Simulation summary

Within r2SCAN+rVV10, GaAl3Sb4 (P-43m) is found to have a density of 4.56 g/cm³, an energy above competing phases of 2 meV/atom and a cohesive energy of 3.41 eV/atom.

Ti2SnO6 (P-421m) was studied in r2SCANh, where its magnetic moment equals 0.00 μB/atom.

Within r²SCAN, Y4C2Cl5 (Immm) is found to have a magnetic moment of 0.00 μB/atom.

Within r²SCAN, a Cu2HgGeTe2Se2(100) slab (C2) is found to have a surface energy of 0.30 J/m2.

Zr5CuPb3 (P63/mcm) was studied in r²SCAN, where its shear modulus equals 66 GPa and its Young's modulus equals 165 GPa.

V4WCr (Cmmm) was studied in r²SCAN, where its bulk modulus equals 175 GPa.

LuSnSbO6 (P312) (temperature: 300, mass of: Lu, mass: 45.0) was studied in Boltzmann equation in r2SCAN, with Lu's mass set to 45, where its mean lattice thermal conductivity at 300 K by the Boltzmann equation in r2SCAN, with one element's mass changed equals 15.11 W/(m K), its lattice thermal conductivity in its best direction at 300 K by the Boltzmann equation in r2SCAN, with one element's mass changed equals 17.21 W/(m K), its lattice thermal conductivity in its worst direction at 300 K by the Boltzmann equation in r2SCAN, with one element's mass changed equals 10.90 W/(m K), its ratio of the best direction's lattice thermal conductivity to the worst's at 300 K by the Boltzmann equation in r2SCAN, with one element's mass changed equals 1.58, its mean lattice thermal conductivity with one isotope of each element at 300 K by the Boltzmann equation in r2SCAN, with one element's mass changed equals 15.38 W/(m K) and its mean width of the phonons, as a share of their frequency, at 300 K by the Boltzmann equation in r2SCAN, with one element's mass changed equals 0.94 %.

Ag2Te3 (Fdd2) was studied in r2SCAN+rVV10, where its plasma frequency along a equals 3.51 eV, its plasma frequency along b equals 2.88 eV, its plasma frequency along c equals 1.96 eV and its highest plasma frequency of any direction equals 3.51 eV.

TiIrO4 (Cmmm) was studied in r²SCAN, where its formation energy equals -2.07 eV/atom.

K2Sb3Te6 (C2/m) was studied in r2SCAN+rVV10, where its volume equals 36.7 Å³/atom.

Within r2SCAN, with HSE06's ε∞, CuMnO2 (C2/m) is found to have a static dielectric constant of 9.9.

Within r²SCAN, Lu5Ni2Pb (I4/mcm) is found to have a volume of 23.0 Å³/atom.

Within r²SCAN, Li4PbO4 (Cmcm) is found to have a density of 5.08 g/cm³, an energy above competing phases of -13 meV/atom and a cohesive energy of 4.02 eV/atom. Measurements on it find a density of 4.98 g/cm³ (orthorhombic).

Within HSE06 with spin-orbit coupling, Cs2SnO2 (P-1) is found to have a density-of-states mass of the n side's electrons of 0.90 mₑ and a theoretical excess of its least direct gap over that gap of 0.00 eV.

Within HSE06, Ca2InSbN4 (Pmn21) is found to have a lattice thermal conductivity along a at 300 K by the Boltzmann equation in HSE06 of 23.37 W/(m K), a lattice thermal conductivity along b at 300 K by the Boltzmann equation in HSE06 of 12.64 W/(m K), a lattice thermal conductivity along c at 300 K by the Boltzmann equation in HSE06 of 19.61 W/(m K), a free path beyond which half of the heat is carried at 300 K by the Boltzmann equation in HSE06 of 93.2 nm, a mean lattice thermal conductivity with one isotope of each element at 300 K by the Boltzmann equation in HSE06 of 18.77 W/(m K) and a share of the heat-carrying phonons' scattering that is by four-phonon collisions at 300 K by the Boltzmann equation in HSE06 of 4.2 %.

Within r²SCAN, the (10-14) surface of Hf2AuAl3 (R-3m) is found to have a work function of 4.32 eV.

Within r²SCAN, LaMnFeSi2 (P4/nmm) is found to have a largest atomic moment of 3.63 μB, a magnetisation of 0.00 T, a size of the spin polarisation at Fermi level of 0.00 % and a lead of parallel spins over the best other order of -85 meV per magnetic atom.

Li2Nb5C3 (R-3m) was studied in r2SCAN+rVV10, where its formation energy equals -0.27 eV/atom.

Ta5Ge3B (P63/mcm) was studied in r2SCAN+rVV10, where its density equals 13.92 g/cm³, its energy above competing phases equals 9 meV/atom, its cohesive energy equals 7.21 eV/atom and its states at Fermi level equals 0.42 per eV per atom.

Y2W2O7 (R3m) was studied in r²SCAN (remark: without scattering by electrons or spins), where its lattice thermal conductivity along a at 300 K by the Boltzmann equation in r2SCAN equals 1.53 W/(m K), its lattice thermal conductivity along b at 300 K by the Boltzmann equation in r2SCAN equals 1.53 W/(m K), its lattice thermal conductivity along c at 300 K by the Boltzmann equation in r2SCAN equals 1.11 W/(m K), its mean lattice thermal conductivity with one isotope of each element at 300 K by the Boltzmann equation in r2SCAN equals 1.39 W/(m K) and its lattice thermal conductivity in its best direction at 300 K by the Boltzmann equation in r2SCAN equals 1.53 W/(m K).

InSbTe3 (P21/m) was studied in r2SCAN+rVV10, where its bulk modulus equals 30 GPa.

Zr2BBr2 (R-3m) was studied in r²SCAN, where its plasma energy in r2SCAN equals 3.50 eV, its resistivity at 300 K of a square wire 8 nm wide in r2SCAN equals 34.8 μΩ cm, its phonon-limited resistivity at 77 K by Ziman's formula equals 3.88 μΩ cm, its Drude lifetime of the electrons at 300 K in r2SCAN equals 12.2 fs, its rise of the phonon-limited resistivity with temperature at 300 K in r2SCAN equals 0.418 % per K and its ratio of the highest to the lowest resistivity by direction in r2SCAN equals 83.74.

Within PBEsol, a ScZr2In(112) slab (I4/mmm) is found to have a surface energy of 1.51 J/m2.

Within PBEsol, the (011) surface of Pr2Rh2Cu (Cmce) is found to have a work function of 3.12 eV.

Within r²SCAN, Pb4HfTi3O12 (I4mm) is found to have a lattice thermal conductivity in its best direction at 300 K by the Boltzmann equation in r2SCAN of 2.30 W/(m K).

The (010) surface of Na6Ge2S7 (C2/c) was studied in r²SCAN, where its surface energy equals 0.33 J/m2.

Hf4CN (Imma) was studied in r²SCAN, where its volume equals 15.9 Å³/atom.

Ti4BeN2 (Cmcm) was studied in r²SCAN, where its theoretical band gap equals 0.00 eV.

Within r²SCAN, GaTaO4 (Pnc2) is found to have a bulk modulus of 215 GPa.

Within an independent-particle absorption spectrum (r2SCAN, shifted to HSE06's gap), Ba2Mg3H10 (C2/m) is found to have a theoretical height of the onset of absorption above the band gap of 0.47 eV, a birefringence at 589 nm of 0.018 and a refractive index at 589 nm of 2.03.

CaLa2Te4 (I-42d) was studied in r2SCAN+rVV10, where its shear modulus equals 26 GPa and its Young's modulus equals 66 GPa.

Na2Ti2O5 (C2/m) was studied in HSE06, where its formation energy equals -2.75 eV/atom. In the lab, Na2Ti2O5 (phase not stated) shows a formation enthalpy of -2539.7 kJ/mol (298 K).